At the transition-state theory on rev-vdW-DF2//r²SCAN+rVV10 level, the reaction Y-O-H* + InMe3 → Y-O-InMe2* + CH4 (next cycle's ligand exchange; following O-H* + YCp3 → O-Y(C5H5)2* + CpH and then O-Y(C5H5)2* + H2O → O-Y(C5H5)(OH)* + CpH and then O-Y(C5H5)(OH)* + H2O → O-Y(OH)2* + CpH; the grafted Y is bonded to three O and one OH of the surface) on (101) surface of α-cristobalite SiO₂ with 4.9 Q³ silanols per nm² (slab area 1.63 nm² per cell) (remark: r2SCAN+rVV10 missed its lab check on barriers; a surface group had already gained or lost an atom, unlike in the equation; the reference surface relaxed to a lower form; the starting fragment isn't quite the equation's) shows a log10(k_f/s⁻¹) at 300 °C starting from the adsorbed pre-reaction complex of 3.9 and a log10(k_f/s⁻¹) at 400 °C starting from the adsorbed pre-reaction complex of 5.2.